Calculated properties

Formula	System	Functional	Remark	Result
a-InGaZnO4 cooled at a rate of 270 × 10¹² K/s	O atom (bonded to 1 In and 2 Ga; 3.33 Å from the defect) at an O vacancy holding one H (charge +1; as H on metal; the missing O was bonded to 1 In and 3 Zn; nearest metals Zn at 1.9 Å, Zn at 2.3 Å, In at 2.6 Å, Zn at 2.9 Å and Ga at 3.2 Å)	r2SCAN	such values missed their lab check; a learned potential made the glass; includes a lasting rearrangement of the glass	NQCC C_Q for ¹⁷O 4.93 MHz; asymmetry parameter of the nuclear quadrupole interaction 0.73
amorphous oxide of In and Ga in the atomic ratio 1:1	O atom (bonded to 2 In and 1 Ga; 2.73 Å from the defect) at interstitial H (charge -1; as H on metal; nearest metals In at 1.9 Å, In at 2.0 Å, Ga at 2.6 Å, In at 2.9 Å and Ga at 3.4 Å)	HSE06 on r2SCAN geometries	such values missed their lab check; a learned potential made the glass; usually not the lowest form at this charge; includes a lasting rearrangement of the glass	NQCC C_Q for ¹⁷O 4.50 MHz
amorphous In-Zn oxide (In:Zn = 1:5)	O atom (bonded to 4 Zn; 3.53 Å from the defect) at interstitial H (charge -1; as a hydroxyl; nearest metals Zn at 2.4 Å, Zn at 2.5 Å, In at 2.6 Å, Zn at 2.7 Å and In at 2.9 Å)	LAK on r2SCAN geometries	such values missed their lab check; a learned potential made the glass; it may ionize in a larger cell; metals trap two of the electrons, and in HSE06 such forms are almost never as stable as charge +1	NQCC C_Q for ¹⁷O -0.89 MHz
amorphous In-Ga-Zn-O (In:Ga:Zn = 2:1:1)	O atom (bonded to 2 In and 1 Ga at 1.83 to 2.18 Å), no defects, quench #4	LAK on r2SCAN geometries	such values missed their lab check; a learned potential made the glass	NQCC C_Q for ¹⁷O 3.58 MHz
amorphous oxide of In and Zn in the atomic ratio 1:3	O atom (bonded to 2 In and 2 Zn; 2.87 Å from the defect) at interstitial H (charge -1; as a hydroxyl; nearest metals Zn at 2.6 Å, In at 2.7 Å, In at 2.8 Å, Zn at 2.9 Å and Zn at 2.9 Å)	r2SCAN	such values missed their lab check; a learned potential made the glass; it may ionize in a larger cell; metals trap two of the electrons, and in HSE06 such forms are almost never as stable as charge +1; the sign means little, as η is near 1	NQCC C_Q for ¹⁷O 2.03 MHz; asymmetry parameter of the nuclear quadrupole interaction 0.90
amorphous oxide of In and Zn in the atomic ratio 1:1	O atom (bonded to 1 In and 3 Zn; 2.96 Å from the defect) at an O vacancy holding one H (charge -1; as H on metal; the missing O was bonded to 1 In and 3 Zn; nearest metals Zn at 1.8 Å, Zn at 2.1 Å, In at 2.2 Å, Zn at 2.4 Å and Zn at 3.3 Å)	LAK on r2SCAN geometries	such values missed their lab check; a learned potential made the glass; it may ionize in a larger cell; metals trap two of the electrons, and in HSE06 such forms are almost never as stable as charge +1	NQCC C_Q for ¹⁷O 2.97 MHz
amorphous In2O3	O atom (bonded to 3 In; 3.85 Å from the defect) at an O vacancy (charge 0; the missing O was bonded to 4 In; nearest metals In at 1.8 Å, In at 2.0 Å, In at 2.6 Å, In at 3.0 Å and In at 3.7 Å)	LAK on r2SCAN geometries	such values missed their lab check; a learned potential made the glass; it may ionize in a larger cell	NQCC C_Q for ¹⁷O 4.57 MHz
amorphous In-Ga-Zn-O (In:Ga:Zn = 3:1:1)	O atom (bonded to 2 In and 1 Ga at 1.82 to 2.15 Å), no defects, quench #3	HSE06 on r2SCAN geometries	such values missed their lab check; a learned potential made the glass	NQCC C_Q for ¹⁷O 6.20 MHz